Calculated properties

amorphous SiBCN (hydrogen content 8 at.%, cell composition Si28B24N54C8H10), one N2 molecule, one cell's permeation bottleneck, inside a 5 Si/2 B/7 N ring, center 1.59 Å from the nearest original glass atom position, tightest contact 1.93 Å from N to H / PBE0-D3(BJ) on r²SCAN+rVV10 geometries (remark: not checked against measurements; the glass is a bond-switching model; for the intact gas, which may also react with the glass) / barrier to permeation (highest point of the easiest path through the glass, relative to the free gas): 1.23 eV / barrier to diffusion (highest point of the easiest path through the glass, relative to the lowest site): 1.60 eV
amorphous SiO2 (low density), one triplet O2 molecule, at one supercell's bottleneck, with a closest O–O contact of 3.19 Å and its centre 3.19 Å from the nearest atom of the empty host / PBE0-D3(BJ) on r²SCAN+rVV10 geometries (remark: not checked against measurements; the glass is a bond-switching model; the search can miss sites where the gas takes an electron or reacts; what the saddle joins is unconfirmed; the top is approximate, as no saddle converged) / barrier to permeation (highest point of the easiest path through the glass, relative to the free gas): -0.15 eV / barrier to diffusion (highest point of the easiest path through the glass, relative to the lowest site): 0.07 eV
Al3O3N (amorphous), one H2 molecule, at the bottleneck of one simulation cell, within a ring of 5 Al, 1 N and 4 O, centered 1.87 Å from the nearest atom of the unperturbed glass, shortest contact H···O 2.02 Å / PBE0-D3(BJ) on r²SCAN+rVV10 geometries (remark: not checked against measurements; a learned potential made the glass; bonds of the glass change; for the intact gas, which may also react with the glass) / barrier to permeation (highest point of the easiest path through the glass, relative to the free gas): 1.57 eV / barrier to diffusion (highest point of the easiest path through the glass, relative to the lowest site): 1.10 eV
HfSiO4 (amorphous), one N2 molecule, at the bottleneck of one simulation cell, within a ring of 2 Hf, 6 Si and 8 O, centered 1.5 Å from the nearest atom of the unperturbed glass, shortest contact N···O 2.46 Å / r²SCAN on r²SCAN+rVV10 geometries (remark: not checked against measurements; a learned potential made the glass; bonds of the glass change) / barrier to permeation (highest point of the easiest path through the glass, relative to the free gas): 1.42 eV / barrier to diffusion (highest point of the easiest path through the glass, relative to the lowest site): 1.54 eV
amorphous silicon oxycarbide with 9% C and no H (modelled as Si42C10O64), one Xe atom, at one cell's bottleneck, in a ring of 10 Si, 1 C and 9 O atoms, centred 2 Å from the nearest atom of the undisturbed glass, closest contact Xe to O 2.75 Å / r²SCAN on r²SCAN+rVV10 geometries (remark: not checked against measurements; the glass is a bond-switching model) / barrier to permeation (highest point of the easiest path through the glass, relative to the free gas): 2.42 eV / barrier to diffusion (highest point of the easiest path through the glass, relative to the lowest site): 2.49 eV
organosilicate glass (SiCOH) with CH3/Si = 2/3 (Si27C18O45H54 model), one triplet O2 molecule, bottleneck of one cell, d(center–nearest atom) = 1.9 Å in the unperturbed host, guest–host d_min = 2.31 Å for O···H / PBE0-D3(BJ) on r²SCAN+rVV10 geometries (remark: not checked against measurements; the glass is a bond-switching model; the search can miss sites where the gas takes an electron or reacts; the gas only turns or shifts at the saddle; the top is approximate, as no saddle converged) / barrier to permeation (highest point of the easiest path through the glass, relative to the free gas): 0.17 eV / barrier to diffusion (highest point of the easiest path through the glass, relative to the lowest site): 0.34 eV
amorphous Si4O5N2, one He atom, at one cell's bottleneck, in a ring of 7 Si, 1 N and 6 O atoms, centred 1.94 Å from the nearest atom of the undisturbed glass, closest contact He to O 2.20 Å / r²SCAN+rVV10 (remark: not checked against measurements; a learned potential made the glass) / barrier to permeation (highest point of the easiest path through the glass, relative to the free gas): 0.61 eV / barrier to diffusion (highest point of the easiest path through the glass, relative to the lowest site): 0.64 eV / zero-point correction to the barrier to permeation: 0.06 eV
Nb2O5 (amorphous), one Ne atom, at one supercell's bottleneck, ringed by 5 Nb and 5 O atoms and centred 2.13 Å from the nearest atom of the empty host, with a closest Ne–O contact of 2.33 Å / r²SCAN+rVV10 (remark: not checked against measurements; a learned potential made the glass) / barrier to permeation (highest point of the easiest path through the glass, relative to the free gas): 0.63 eV / barrier to diffusion (highest point of the easiest path through the glass, relative to the lowest site): 0.78 eV / zero-point correction to the barrier to permeation: 0.04 eV
hydrogenated amorphous silicon carbide (SiC:H) with 42% H (modelled as Si40C44H60), one CO2 molecule / r²SCAN on r²SCAN+rVV10 geometries (remark: not checked against measurements; the glass is a bond-switching model; for the intact gas, which may also react with the glass; in some cells the barrier is only a lower bound for its path) / barrier to permeation (highest point of the easiest path through the glass, relative to the free gas, median over 5 cells): 2.09 eV / barrier to diffusion (highest point of the easiest path through the glass, relative to the lowest site, median over 5 cells): 1.67 eV
amorphous sp²-BN, one He atom, at one supercell's bottleneck, ringed by 9 B and 9 N atoms and centred 2.19 Å from the nearest atom of the empty host, with a closest He–N contact of 2.30 Å / PBE0-D3(BJ) on r²SCAN+rVV10 geometries (remark: not checked against measurements; the glass is a bond-switching model) / barrier to permeation (highest point of the easiest path through the glass, relative to the free gas): 0.30 eV / barrier to diffusion (highest point of the easiest path through the glass, relative to the lowest site): 0.34 eV
hydrogenated amorphous silicon carbonitride (a-SiCN:H, 39 at.% H, Si36N22C28H54 cell), one H2O molecule, at one supercell's bottleneck, with a closest H–H contact of 1.90 Å and its centre 1.94 Å from the nearest atom of the empty host / rev-vdW-DF2 on r²SCAN+rVV10 geometries (remark: not checked against measurements; the glass is a bond-switching model; for the intact gas, which may also react with the glass) / barrier to permeation (highest point of the easiest path through the glass, relative to the free gas): 0.09 eV / barrier to diffusion (highest point of the easiest path through the glass, relative to the lowest site): 0.68 eV
SiN:H (amorphous, H content 20 at.%, model Si44N62H26), one CO molecule, bottleneck of one cell, d(center–nearest atom) = 1.47 Å in the unperturbed host, guest–host d_min = 1.99 Å for C···H / rev-vdW-DF2 on r²SCAN+rVV10 geometries (remark: not checked against measurements; the glass is a bond-switching model; for the intact gas, which may also react with the glass; what the saddle joins is unconfirmed) / barrier to permeation (highest point of the easiest path through the glass, relative to the free gas): 3.16 eV / barrier to diffusion (highest point of the easiest path through the glass, relative to the lowest site): 2.85 eV
a-C:H with 36 at.% H (modeled as C96H54), one NH3 molecule, bottleneck of one supercell, 26-atom C ring, centered 1.48 Å from the nearest atom of the pristine host, shortest guest–host distance 1.78 Å for N···H / r²SCAN on r²SCAN+rVV10 geometries (remark: not checked against measurements; the glass is a bond-switching model; for the intact gas, which may also react with the glass) / barrier to permeation (highest point of the easiest path through the glass, relative to the free gas): 2.63 eV / barrier to diffusion (highest point of the easiest path through the glass, relative to the lowest site): 2.85 eV
Al2SiO5 (amorphous), one triplet O2 molecule, at the diffusion bottleneck of one model cell, within a ring of 4 aluminum, 2 silicon and 6 oxygen atoms, centred 1.77 Å from the nearest atom of the undistorted glass, with a closest contact of 2.41 Å between O and O / r²SCAN on r²SCAN+rVV10 geometries (remark: not checked against measurements; a learned potential made the glass; the search can miss sites where the gas takes an electron or reacts) / barrier to permeation (highest point of the easiest path through the glass, relative to the free gas): 1.93 eV / barrier to diffusion (highest point of the easiest path through the glass, relative to the lowest site): 1.65 eV
Al2O3 (amorphous), one Kr atom, bottleneck of one cell, d(center–nearest atom) = 1.73 Å in the unperturbed host, guest–host d_min = 2.57 Å for Kr···O / rev-vdW-DF2 on r²SCAN+rVV10 geometries (remark: not checked against measurements; a learned potential made the glass; bonds of the glass change; the gas only turns or shifts at the saddle; one of the path's saddles is unconfirmed, so the barrier may be too low; a lower path may be missing) / barrier to permeation (highest point of the easiest path through the glass, relative to the free gas): 6.80 eV / barrier to diffusion (highest point of the easiest path through the glass, relative to the lowest site): 4.41 eV
Si28B6P4O75 model of BPSG with three B and two P for every 14 Si, one NH3 molecule, at the bottleneck of one simulation cell, in a ring of 8 Si, 1 B, 2 P and 11 O atoms, centered 2.25 Å from the nearest atom of the unperturbed glass, shortest contact H–O 2.10 Å / r²SCAN+rVV10 (remark: not checked against measurements; the glass is a bond-switching model; the barrier is only a lower bound for its path; a lower path may be missing) / barrier to permeation (highest point of the easiest path through the glass, relative to the free gas): 0.08 eV / barrier to diffusion (highest point of the easiest path through the glass, relative to the lowest site): 1.55 eV / zero-point correction to the barrier to permeation: 0.08 eV